When MgHfIrIn in F-43m, #216 is calculated with BLYP, the average DOS within approximately ±0.2 eV of the Fermi level is 0.512 states/eV per atom and the Fermi velocity averaged over the Fermi surface is 4.386 10⁵ m/s.
We ran optB88-vdW on Al5N2P2Sb in R3m and found that its volume per atom is 17.8 Å3/atom.